First-principles data

According to HSE06 on r2SCAN+rVV10 geometries, a free-standing (112) slab of tetragonal (P42/nmc) Hf₀.₅Zr₀.₅O₂ with 8 cation layers (alternating Hf/Zr planes, 2 F substituting for each of 1 O per 37 Å² per side, indexed to a 3.6 × 3.6 × 5.2 Å cell) (remark: not checked against measurements; it may have no barrier to the lower form; only metastable; the k-mesh can miss a band edge) has a bulk-based electron affinity of the surface with the higher vacuum level of 3.96 eV and an electron affinity measured from the bulk EC to the lower of the two surface vacuum levels of 3.72 eV.
According to r2SCAN+rVV10, a polar o-phase (Pca21) ZrO₂ (011) film with 8 layers of metal ions and vacuum on both sides (polar axis along c, under -3% biaxial strain, clean surfaces) (remark: not checked against measurements; it may have no barrier to the lower form; only metastable; the k-mesh can miss a band edge) has an electron affinity (EA) based on the bulk conduction band edge, on the face with positive polarisation charge of 2.03 eV and an electron affinity (EA) based on the bulk conduction band edge, on the face with negative polarisation charge of 3.31 eV.